Computed values

Q: What does transition-state theory on rev-vdW-DF2//r²SCAN+rVV10 give for the reaction HfCl4 → HfCl3* + Cl* at a full inhibitor layer of pyridine (bound by pyridine → pyridine*; 2.5 per nm²), less one molecule per cell, on Ru(0001) (clean surface) (A = 1.57 nm², P = 10 Pa) (remark: not checked against measurements; an unconfirmed saddle; the inhibitors move aside, over an unknown barrier; the product can fall back, so it assumes a further step that takes 1 s; with estimated vibrations)?
A: The log10 of the net turnover frequency in s⁻¹ at 150 °C, neglecting competing reactions is 0.3, the log10 of the net turnover frequency in s⁻¹ at 250 °C, neglecting competing reactions is 0.3 and the log10 of the net turnover frequency in s⁻¹ at 350 °C, neglecting competing reactions is 0.4.

Task: estimate the DFT-HSE06 result for N_Ge-P_Ge in Ge (at the measured lattice, charge 0, C3v symmetry, local vibrational mode: the 3rd highest of 3).
Answer: vibrational wavenumber in the harmonic approximation using a cell with 64 sites and a single k point 311 cm⁻¹

Task: estimate the PBEsol + Kubo-Greenwood result for randomly distributed substitutional Cl on Ir sites in cubic intermetallic IrAl (space group #221) (concentration 6% on the iridium sublattice, 2.8 per 100 sites overall, frozen ions, orientationally averaged) (remark: not checked against measurements; spin-orbit coupling, which is left out, would probably raise it; many defects may have changed form on relaxing).
Answer: residual resistivity ρ0 83.5 μΩ·cm and concentration-normalised residual resistivity of the defects 30 μΩ cm per % of sites

Q: What does B2GP-PLYP-D3(BJ)//ωB97X-D3(BJ) give for the gas-phase dissociative ionization e⁻ + SnMe2(OMe) → SnMe2 + OCH3⁺ (rearranged) + 2 e⁻ (remark: not checked against measurements)?
A: The thermodynamic threshold energy at 0 K is 9.41 eV.

Q: What does PBE0-D3(BJ) give for the gas-phase reaction BH2(OH) → BH2 + OH?
A: The d_reactant(B-O), leaving ligand is 1.348 Å, the summed Wiberg-Mayer bond order to the departing ligand is 1.30, the relaxed force constant of the dissociating bond is 685 N/m, the Bader fragment charge of the leaving ligand before dissociation is -0.78 e and the non-ZPE-corrected dissociation energy to fragments in their unrelaxed geometries is 647 kJ/mol.

Q: What does r²SCAN on HSE06 geometries give for a Ni_Ga center in beta-Ga2O3 (space group #12) (charge -1, spin 1, on the Ga site with 6 O at a mean 2.00 Å, about Cs symmetry)?
A: The total spin population on the Ga atoms is 0.02 electrons, the total spin population on the Ni atoms is 1.69 electrons and the total spin population on the O atoms is 0.29 electrons.

Q: What does RPBE on rescaled rev-vdW-DF2 geometries give for N in place of one Co atom in the top plane of the ferromagnetic Co(0001) surface (N relaxes off the site) (remark: the same calculation in rev-vdW-DF2 missed its lab check on pure metals; metastable, as the impurity lies lower away from the site)?
A: The E_f(N_Co) vs. NH3(g) − 3/2 H2(g) and FM solid Co is 2.31 eV and the E_segr from a like site at 4.0 Å depth to this site (negative if exothermic) is -0.75 eV.

Task: estimate the DFT-r2SCAN result for InGaZnO4 (R3m) with Si on 11.1% of the Zn sites (1.4×10²¹ cm⁻³) (crystal with Ga and Zn in separate layers, periodic array of neutral dopants, at the undoped r2SCAN lattice, no spin-orbit coupling) (remark: the same calculation in HSE06 missed its lab check).
Answer: EF − E_VBM 3.634 eV, absorption-edge blueshift 1.892 eV, m*e,opt 0.647 m0 and unscreened Drude plasma energy 2.41 eV

Task: estimate the PBEsol on rescaled r²SCAN geometries result for a self-supporting film (orientation (110), thickness 2.9 nm) of cubic Mo (space group #229) (13-atomic-layer slab, ordered H adsorption on the top side at a coverage of 7.1 × 10¹⁴ atoms/cm², conduction along [001] at 300 K) (remark: not checked against measurements).
Answer: ballistic conductance per width G/W at -0.2 eV relative to the Fermi level 41.1 G₀/nm, ballistic conductance per width G/W at -0.1 eV relative to the Fermi level 42.1 G₀/nm, ballistic conductance per width G/W at +0.1 eV relative to the Fermi level 44.6 G₀/nm and ballistic conductance per width G/W at +0.2 eV relative to the Fermi level 48.6 G₀/nm

Q: What does r²SCAN+rVV10//rev-vdW-DF2 give for Ti(NH)I(ads) → TiNI(ads) + H(ads) on TiN(100) with mixed N/Ti termination (remark: this method puts whole depositions too far uphill)?
A: The surface reaction energy ΔE, each adsorbate in its own cell is 0.76 eV.

Task: estimate the RPBE//r²SCAN+rVV10 result for the etch step (*Si)GeBr3 + H(g) → *Si• + GeHBr3(g) (H• breaking the last Ge-Si back bond, from the Ge side) on Si(111) with every top Si atom bearing a single H (1.15 nm^2 surface supercell) (remark: not checked against measurements).
Answer: binding energy of the reactant on the surface before reaction (negative if bound) 0.07 eV and net reaction energy including product desorption, relative to the separated reactants -1.30 eV

Task: estimate the DFT-HSE06 result for wurtzite-structure GaN with 8.33% of its cation sites occupied by B (zero stress, one Ga44B4N48 special quasirandom structure (SQS)) (remark: not checked against measurements).
Answer: thickness-extensional coupling factor squared, k_t² 0.9 %